Computed values

MgBe2P2 in P-3m1 by PBEsol, at 300 K with vibrations → atomic volume at 300 K with phonon contributions (PBEsol) 14.29 Å³/atom